First-principles data

crystal, space group, case, theory, remark, result
Al2 As3 Ga1, "Imm2, no. 44", uniaxially strained by -1.2% along [100], mBJ, -, hole mass (harmonic mean over directions) 0.266 m_e
ordered W0.5Mo0.5O3, "P4mm, no. 99", -, r²SCAN, doubtful, hole mass (harmonic mean over directions) 1.618 m_e
ordered Hf0.5Zr0.5Se2, "P2_1/m, no. 11", uniaxially strained by -2% along [100], GGA-PBEsol, -, hole mass (harmonic mean over directions) 0.272 m_e
Li2TaNbO6, R-3, -, GGA-PBEsol, -, hole mass (harmonic mean over directions) 1.764 m_e
O6 Pb2 Sn1 Ti1, "Pmm2, no. 25", "+2% equibiaxial strain in (100), other strain components zero", GGA-PBEsol, doubtful, hole mass (harmonic mean over directions) 0.637 m_e
Na1 P1 Sn1, "P6_3mc, no. 186", "+3% equibiaxial strain in (10-10), other strain components zero", RPBE, -, "hole mass (harmonic mean over directions) 0.483 m_e; energy relative to the unstrained cell 9.297 meV/atom; mean in-plane stress, positive in tension 1.631 GPa"
RbLaSn2O6, I-42m, -, mBJ, doubtful, hole mass (harmonic mean over directions) 1.873 m_e
Nb1 O5 Ta1, "Pm, no. 6", -2.25% axial strain along [100] at fixed cross-section, GLLB-SC, doubtful, hole mass (harmonic mean over directions) 1.990 m_e
Cd1 Ga1 In1 O4, "R3m, no. 160", at p = 7.5 GPa, r²SCAN, -, hole mass (harmonic mean over directions) 1.540 m_e
ordered Hf0.5Ti0.5Cl4, "P2, no. 3", -, PBE+D3(BJ), doubtful, hole mass (harmonic mean over directions) 2.039 m_e
Ba2ZrTiO6, Fm-3m, at 5 GPa, r²SCAN, doubtful, hole mass (harmonic mean over directions) 1.219 m_e
ordered AlAs0.125P0.125Sb0.75, "Amm2, no. 38", under +5.4% shear between [001] and [100], GGA-PBEsol, doubtful, hole mass (harmonic mean over directions) 0.190 m_e